DFT results

compound & space group & system & experimental value & method & result \\
\hline
Hg3Sb2S2Cl8 & C2/m, no. 12 & - & - & r²SCAN+D3(BJ) & mean separation ⟨d⟩ between antimony and its 7 closest neighbors 2.831 Å \\
Ga2Al2GeO8 & C2/m & neutral Ga-on-Al antisite, 26-atom cell & - & DFT-r2SCAN & calculated largest gap near E_F 3.674 eV; calculated energy gap between occupied and unoccupied states 3.674 eV \\
beta-TaNO(001) & - & 10.3 Å slab & - & TPSS & conduction band minimum below the vacuum level 4.9 eV \\
Ge4Si3C & R3m & - & - & DFT-PBEsol & average DOS within approximately ±0.2 eV of the Fermi level 0.118 states/eV per atom \\
rock salt germanium(II) telluride & - & - & GeTe (R3m): formation enthalpy -7.8 kcal/mol (298 K) & DFT (LDA) & E_form -0.1 eV atom⁻¹ \\
CdGeI4 & Pm, no. 6 & 2D sheet, 3 ML & - & DFT (LDA) & energy of cleavage 0.2 J m-2 \\
NbW2CN2 & P-6m2, no. 187 & W_Nb (q = 0) center, 24-site supercell, all Δμ = 0 relative to the elemental phases & - & PET-OMat-S (machine-learned potential) & defect formation enthalpy ΔH_f 1.8 eV \\
Rb2S3 (dirubidium trisulfide) & Cmc21, no. 36 & (100)-oriented surface, 3.7 Å slab & - & HSE06@PBE & E_vac − E_VBM 5.2 eV \\
InGaP2 & Pmn21 & (100) surface, 6.0 Å film & - & PBEsol+D3(BJ) & conduction band minimum below the vacuum level 4.7 eV \\
VNbS4(100) & Cmmm, no. 65 & 4.1 Å slab & - & SevenNet-0 (machine-learned potential) & surface energy σ 0.7 J m-2 \\
antifluorite Mg2Ge & Fm-3m & - & a = 6.38 Å (antifluorite, 298 K), density 3.09 g/cm³ (cubic) & DFT-r2SCAN & lattice parameter along the a axis 6.367 Å; density 3.120 g/cc; mean NN distance 2.757 Å; shortest interatomic distance 2.757 Å \\
InAlPAs(11-20) & R3m, no. 160 & 4.1 Å slab & - & RPBE+D3 & E_vac − E_VBM 5.5 eV \\